Computed values

c-silicon by GFN1-xTB (tight binding) (remark: without LO-TO splitting) → top optical phonon 440 cm-1; vs experiment: highest zone-centre phonon 520 cm⁻¹ (Raman scattering)
ordered Ba1.5Sr1.5OSe2 [C2, No. 5] by DFT (r2SCAN) (remark: without LO-TO splitting) → top optical phonon 247 cm-1
zinc aluminate spinel [Fd-3m, No. 227], -2.25% uniaxial strain along [111], other dimensions held by DFT (PBEsol) → lowest optical phonon at the zone centre (negative if imaginary) 190.8 cm⁻¹, mean electronic relative permittivity 3.458, long-wavelength refractive index (mean over directions) 1.860, birefringence (extraordinary less ordinary index) -0.013; vs experiment: unstrained ZnAl2O4 (gahnite, Fd-3m): refractive index 1.8 (at 589 nm)
Ba3Y [Pmm2, No. 25] by DFT (PBEsol) → electron-phonon coupling constant λ 0.529, electrons' mean free path at 300 K 2.436 nm
GeBi2SeTe3 [R3m, No. 160], +1.2% biaxial strain in the (11-20) plane by rVV10 → volume 33.2 Å³/atom
Mg6In2C [P4/mmm, No. 123] by hybrid DFT (HSE06) → energy of formation 0.00 eV/atom
Al4N3As [P3m1, No. 156], at 3 GPa by DFT (PBEsol) → volume 12.8 Å³/atom
Sc6O [P-31m, No. 162] by AM05 → volume 20.3 Å³/atom